With r2SCAN+rVV10, we obtain for the reaction SiHCl3(g) → SiHCl2* + Cl* (dissociative adsorption; SiHCl2 goes to the As atom and Cl to the Si atom) at the two atoms of one dimer (bare Si and bare As) on Si(001)-(2×1):H surface, apart from the reacting sites (2.36 nm² cell) a bond distance of the new Si-As bond in the product state of 2.35 Å and a bond distance of the new Cl-Si bond in the product state of 2.09 Å.